Simulation summary

- AgPbSeF [P4/nmm, tetragonal]: N12 cell volume per atom 20 Å3/atom
- TaV2Si6 [C222]: r2SCAN bulk resistivity at room temperature 43 micro-ohm cm
- ErPt5 [P6/mmm, hexagonal]: PBEsol cell volume per atom 18 Å3/atom
- hexagonal close-packed Ru: r2SCAN bulk modulus K 341 GPa; vs experimental value: bulk modulus = 320.8 GPa (hcp)